We ran PBEsol on orthorhombic antipolar ZrO₂ (space group No. 61, Pbca) containing aluminum on 6.25% and tantalum on 6.25% of its cation sites (Zr₂₈Al₂Ta₂O₆₄ SQS supercell, one configuration, matched to the polar phase's (001) plane at 0% biaxial strain, own lowest-energy orientation) (remark: not checked against measurements) and found that its pseudocubic short-axis length is 4.981 angstrom, its intermediate axis length of the pseudocubic unit cell is 5.012 angstrom and its max(apc, bpc, cpc) is 5.257 angstrom. We ran r2SCAN on Pca2₁ HfO₂ with 3.12% Be on cation sites, compensated by vacancies on 1.56% of O sites (Hf₃₁BeO₆₃ SQS supercell, one configuration, matched to the polar phase's (111) plane at 0% biaxial strain, own lowest-energy orientation) (remark: not checked against measurements) and found that its pseudocubic short-axis length is 5.041 angstrom, its intermediate axis length of the pseudocubic unit cell is 5.042 angstrom and its max(apc, bpc, cpc) is 5.254 angstrom. When monoclinic (P21/c) Hf0.5Zr0.5O2 with Ti on 12.5% of the cation sites (clamped to the polar phase's (111) plane at +2% biaxial strain, in its own lowest orientation, one quasi-random Hf14Zr14Ti4O64 cell) is calculated with r2SCAN (remark: not checked against measurements), the pseudocubic short-axis length is 4.932 angstrom, the intermediate axis length of the pseudocubic unit cell is 5.124 angstrom and the max(apc, bpc, cpc) is 5.291 angstrom. We ran r2SCAN on monoclinic Hf₀.₂₅Zr₀.₇₅O₂, space group P21/c, doped with yttrium (6.25% of cation sites) and containing 1.56% compensating oxygen vacancies (relaxed lattice parameters and positions (zero stress), one Zr₂₃Hf₇Y₂O₆₃ SQS, no configurational averaging) and found that its pseudocubic short-axis length is 5.178 angstrom, its intermediate axis length of the pseudocubic unit cell is 5.219 angstrom and its max(apc, bpc, cpc) is 5.346 angstrom. When polar orthorhombic (Pca21) Hf0.5Zr0.5O2 with Sr on 3.12% of the cation sites and compensating vacancies on 1.56% of the O sites (clamped to the polar phase's (111) plane at -2% biaxial strain, in its own lowest orientation, one quasi-random Zr16Hf15SrO63 cell) is calculated with PBEsol (remark: not checked against measurements), the pseudocubic short-axis length is 5.008 angstrom, the intermediate axis length of the pseudocubic unit cell is 5.048 angstrom and the max(apc, bpc, cpc) is 5.207 angstrom. We ran PBEsol on antipolar orthorhombic (Pbca) ZrO2 with La on 6.25% of the cation sites and compensating vacancies on 1.56% of the O sites (clamped to the polar phase's (111) plane at -2% biaxial strain, in its own lowest orientation, one quasi-random Zr30La2O63 cell) (remark: not checked against measurements) and found that its pseudocubic short-axis length is 5.016 angstrom, its intermediate axis length of the pseudocubic unit cell is 5.075 angstrom and its max(apc, bpc, cpc) is 5.239 angstrom. When monoclinic P21/c ZrO₂ co-doped with Ca (6.25%) and Mo (6.25%) on the cation sublattice (relaxed lattice parameters and positions (zero stress), one Zr₂₈Ca₂Mo₂O₆₄ SQS, no configurational averaging) is calculated with r2SCAN (remark: not checked against measurements), the pseudocubic short-axis length is 5.155 angstrom, the intermediate axis length of the pseudocubic unit cell is 5.228 angstrom and the max(apc, bpc, cpc) is 5.335 angstrom. When scandium and hydrogen co-doped monoclinic HfO₂ (P21/c) with cation-site and anion-site dopant fractions of 6.25% and 3.12% respectively (relaxed lattice parameters and positions (zero stress), one Hf₃₀Sc₂O₆₂H₂ SQS, no configurational averaging) is calculated with PBEsol (remark: not checked against measurements), the pseudocubic short-axis length is 5.100 angstrom, the intermediate axis length of the pseudocubic unit cell is 5.163 angstrom and the max(apc, bpc, cpc) is 5.270 angstrom. We ran r2SCAN on vacancy-compensated Mg-doped Hf₀.₅Zr₀.₅O₂ in the antipolar Pbca structure, 6.25% Mg on cation sites, 3.12% V_O on O sites (Hf₁₅Zr₁₅Mg₂O₆₂ SQS supercell, one configuration, matched to the polar phase's (001) plane at -2% biaxial strain, own lowest-energy orientation) (remark: not checked against measurements) and found that its pseudocubic short-axis length is 4.955 angstrom, its intermediate axis length of the pseudocubic unit cell is 5.132 angstrom and its max(apc, bpc, cpc) is 5.233 angstrom. When orthorhombic antipolar ZrO₂ (space group No. 61, Pbca) containing gallium on 6.25% and vanadium on 6.25% of its cation sites (relaxed lattice parameters and positions (zero stress), one Zr₂₈Ga₂V₂O₆₄ SQS, no configurational averaging) is calculated with PBEsol (remark: not checked against measurements), the pseudocubic short-axis length is 4.981 angstrom, the intermediate axis length of the pseudocubic unit cell is 5.047 angstrom and the max(apc, bpc, cpc) is 5.207 angstrom. When Pca2₁ Hf₀.₅Zr₀.₅O₂ with 6.25% Ca on cation sites, compensated by vacancies on 3.12% of O sites (Hf₁₅Zr₁₅Ca₂O₆₂ SQS supercell, one configuration, matched to the polar phase's (001) plane at -2% biaxial strain, own lowest-energy orientation) is calculated with r2SCAN+rVV10 (remark: not checked against measurements), the pseudocubic short-axis length is 4.944 angstrom, the intermediate axis length of the pseudocubic unit cell is 5.152 angstrom and the max(apc, bpc, cpc) is 5.285 angstrom. When antipolar orthorhombic (Pbca) Hf0.5Zr0.5O2 with Ho on 18.8% of the cation sites and compensating vacancies on 4.69% of the O sites (stress-free, one quasi-random Hf13Zr13Ho6O61 cell) is calculated with LDA (remark: not checked against measurements; the antipolar phase is strongly distorted; a more distorted form of the stress-free antipolar phase is lower), the pseudocubic short-axis length is 5.050 angstrom, the intermediate axis length of the pseudocubic unit cell is 5.092 angstrom and the max(apc, bpc, cpc) is 5.167 angstrom. When Sr-Mo co-doped Pbcn HfO₂ (3.12 cat.% Sr, 3.12 cat.% Mo) (relaxed lattice parameters and positions (zero stress), one Hf₃₀SrMoO₆₄ SQS, no configurational averaging) is calculated with r2SCAN+rVV10 (remark: not checked against measurements), the pseudocubic short-axis length is 4.930 angstrom, the intermediate axis length of the pseudocubic unit cell is 5.196 angstrom and the max(apc, bpc, cpc) is 5.684 angstrom. When antipolar orthorhombic (Pbca) HfO2 with La on 6.25% of the cation sites and Nb on 6.25% of the cation sites (clamped to the polar phase's (001) plane at -2% biaxial strain, in its own lowest orientation, one quasi-random Hf28La2Nb2O64 cell) is calculated with PBEsol (remark: not checked against measurements), the pseudocubic short-axis length is 4.955 angstrom, the intermediate axis length of the pseudocubic unit cell is 5.147 angstrom and the max(apc, bpc, cpc) is 5.244 angstrom. We ran LDA on polar orthorhombic (Pca21) HfO2 with Sn on 6.25% of the cation sites (clamped to the polar phase's (001) plane at +2% biaxial strain, in its own lowest orientation, one quasi-random Hf30Sn2O64 cell) (remark: not checked against measurements) and found that its pseudocubic short-axis length is 4.916 angstrom, its intermediate axis length of the pseudocubic unit cell is 5.077 angstrom and its max(apc, bpc, cpc) is 5.290 angstrom. When tetragonal (P42/nmc) Hf0.5Zr0.5O2 with Gd on 12.5% of the cation sites, Si on 6.25% of the cation sites and compensating vacancies on 3.12% of the O sites (stress-free, one quasi-random Hf13Zr13Gd4Si2O62 cell) is calculated with HSE06 (remark: not checked against measurements; the tetragonal cell is distorted, and is tetragonal only on average), the pseudocubic short-axis length is 5.089 angstrom, the intermediate axis length of the pseudocubic unit cell is 5.140 angstrom and the max(apc, bpc, cpc) is 5.156 angstrom. We ran r2SCAN+rVV10 on co-substituted orthorhombic Hf₀.₅Zr₀.₅O₂ (space group Pbcn, No. 60) with 3.12% Sc occupancy of the cation sites and 1.56% F occupancy of the anion sites (relaxed lattice parameters and positions (zero stress), one Zr₁₆Hf₁₅ScO₆₃F SQS, no configurational averaging) (remark: not checked against measurements) and found that its pseudocubic short-axis length is 4.953 angstrom, its intermediate axis length of the pseudocubic unit cell is 5.206 angstrom and its max(apc, bpc, cpc) is 5.689 angstrom. We ran LDA on monoclinic P21/c ZrO₂ co-doped with Zn (6.25%) and Mo (6.25%) on the cation sublattice (relaxed lattice parameters and positions (zero stress), one Zr₂₈Zn₂Mo₂O₆₄ SQS, no configurational averaging) (remark: not checked against measurements) and found that its pseudocubic short-axis length is 5.065 angstrom, its intermediate axis length of the pseudocubic unit cell is 5.161 angstrom and its max(apc, bpc, cpc) is 5.217 angstrom. We ran r2SCAN on non-polar orthorhombic (Pbcn) Hf0.5Zr0.5O2 with Al on 6.25% of the cation sites and Cl on 3.12% of the anion sites (stress-free, one quasi-random Hf15Zr15Al2O62Cl2 cell) (remark: not checked against measurements) and found that its pseudocubic short-axis length is 4.970 angstrom, its intermediate axis length of the pseudocubic unit cell is 5.203 angstrom and its max(apc, bpc, cpc) is 5.692 angstrom. When vacancy-compensated La-doped Hf₀.₅Zr₀.₅O₂ in the antipolar Pbca structure, 12.5% La on cation sites, 3.12% V_O on O sites (Hf₁₄Zr₁₄La₄O₆₂ SQS supercell, one configuration, matched to the polar phase's (001) plane at 0% biaxial strain, own lowest-energy orientation) is calculated with PBEsol (remark: not checked against measurements), the pseudocubic short-axis length is 5.106 angstrom, the intermediate axis length of the pseudocubic unit cell is 5.141 angstrom and the max(apc, bpc, cpc) is 5.279 angstrom. We ran r2SCAN+rVV10 on monoclinic P21/c HfO₂ co-doped with Ca (6.25%) and Ta (12.5%) on the cation sublattice (relaxed lattice parameters and positions (zero stress), one Hf₂₆Ta₄Ca₂O₆₄ SQS, no configurational averaging) (remark: not checked against measurements) and found that its pseudocubic short-axis length is 5.092 angstrom, its intermediate axis length of the pseudocubic unit cell is 5.184 angstrom and its max(apc, bpc, cpc) is 5.253 angstrom. We ran r2SCAN+rVV10 on tetragonal P42/nmc HfO₂ with Ce substituting 12.5% of the cations (Hf₂₈Ce₄O₆₄ SQS supercell, one configuration, matched to the polar phase's (001) plane at -2% biaxial strain, own lowest-energy orientation) (remark: not checked against measurements; the tetragonal cell is distorted, and is tetragonal only on average) and found that its pseudocubic short-axis length is 4.971 angstrom, its intermediate axis length of the pseudocubic unit cell is 5.167 angstrom and its max(apc, bpc, cpc) is 5.268 angstrom. We ran PBEsol on orthorhombic antipolar ZrO₂ (space group No. 61, Pbca) containing germanium on 6.25% and tin on 6.25% of its cation sites (relaxed lattice parameters and positions (zero stress), one Zr₂₈Ge₂Sn₂O₆₄ SQS, no configurational averaging) (remark: not checked against measurements) and found that its pseudocubic short-axis length is 5.014 angstrom, its intermediate axis length of the pseudocubic unit cell is 5.058 angstrom and its max(apc, bpc, cpc) is 5.218 angstrom. We ran r2SCAN+rVV10 on tetragonal (P42/nmc) Hf₀.₂₅Zr₀.₇₅O₂:Sc with Sc at a cation-site fraction of 12.5% and compensating V_O at an O-site fraction of 3.12% (relaxed lattice parameters and positions (zero stress), one Zr₂₁Hf₇Sc₄O₆₂ SQS, no configurational averaging) (remark: not checked against measurements) and found that its pseudocubic short-axis length is 5.066 angstrom, its intermediate axis length of the pseudocubic unit cell is 5.069 angstrom and its max(apc, bpc, cpc) is 5.134 angstrom. When tetragonal (P42/nmc) ZrO₂:Tb with Tb at a cation-site fraction of 18.8% and compensating V_O at an O-site fraction of 4.69% (relaxed lattice parameters and positions (zero stress), one Zr₂₆Tb₆O₆₁ SQS, no configurational averaging) is calculated with LDA (remark: not checked against measurements; nearer to cubic than to tetragonal), the pseudocubic short-axis length is 5.090 angstrom, the intermediate axis length of the pseudocubic unit cell is 5.094 angstrom and the max(apc, bpc, cpc) is 5.096 angstrom. We ran r2SCAN+rVV10 on antipolar orthorhombic (Pbca) HfO2 with Sr on 6.25% of the cation sites and compensating vacancies on 3.12% of the O sites, with the dopants filling adjacent cation planes in turn, normal to the polar phase's c axis (stress-free, Hf30Sr2O62 cell) (remark: not checked against measurements) and found that its pseudocubic short-axis length is 5.012 angstrom, its intermediate axis length of the pseudocubic unit cell is 5.099 angstrom and its max(apc, bpc, cpc) is 5.237 angstrom. When antipolar orthorhombic (Pbca) ZrO2 with Ge on 6.25% of the cation sites and Ti on 6.25% of the cation sites (stress-free, one quasi-random Zr28Ge2Ti2O64 cell) is calculated with PBEsol (remark: not checked against measurements), the pseudocubic short-axis length is 4.985 angstrom, the intermediate axis length of the pseudocubic unit cell is 5.046 angstrom and the max(apc, bpc, cpc) is 5.208 angstrom. When vacancy-compensated Lu-doped ZrO₂ in the antipolar Pbca structure, 6.25% Lu on cation sites, 1.56% V_O on O sites (Zr₃₀Lu₂O₆₃ SQS supercell, one configuration, matched to the polar phase's (001) plane at -2% biaxial strain, own lowest-energy orientation) is calculated with PBEsol (remark: not checked against measurements), the pseudocubic short-axis length is 4.960 angstrom, the intermediate axis length of the pseudocubic unit cell is 5.155 angstrom and the max(apc, bpc, cpc) is 5.265 angstrom. When antipolar orthorhombic (Pbca) Hf0.5Zr0.5O2 with Se on 1.56% of the anion sites (relaxed lattice parameters and positions (zero stress), one Hf₁₆Zr₁₆O₆₃Se SQS, no configurational averaging) is calculated with r2SCAN (remark: not checked against measurements), the pseudocubic short-axis length is 5.052 angstrom, the intermediate axis length of the pseudocubic unit cell is 5.095 angstrom and the max(apc, bpc, cpc) is 5.271 angstrom. When the tetragonal (P42/nmc) phase of ZrO₂ with cation-site Al on 6.25% of cation sites and anion-site H on 3.12% of anion sites (relaxed lattice parameters and positions (zero stress), one Zr₃₀Al₂O₆₂H₂ SQS, no configurational averaging) is calculated with PBEsol (remark: not checked against measurements), the pseudocubic short-axis length is 5.049 angstrom, the intermediate axis length of the pseudocubic unit cell is 5.050 angstrom and the max(apc, bpc, cpc) is 5.179 angstrom. When Pca2₁ Hf₀.₅Zr₀.₅O₂ with 12.5% Ce on the cation sites (Hf₁₄Zr₁₄Ce₄O₆₄ SQS supercell, one configuration, matched to the polar phase's (111) plane at -2% biaxial strain, own lowest-energy orientation) is calculated with PBEsol (remark: not checked against measurements), the pseudocubic short-axis length is 5.068 angstrom, the intermediate axis length of the pseudocubic unit cell is 5.092 angstrom and the max(apc, bpc, cpc) is 5.225 angstrom. We ran LDA on monoclinic (P21/c) HfO2 with Y on 12.5% of the cation sites and compensating vacancies on 3.12% of the O sites (clamped to the polar phase's (001) plane at -2% biaxial strain, in its own lowest orientation, one quasi-random Hf28Y4O62 cell) (remark: not checked against measurements) and found that its pseudocubic short-axis length is 4.916 angstrom, its intermediate axis length of the pseudocubic unit cell is 5.084 angstrom and its max(apc, bpc, cpc) is 5.336 angstrom.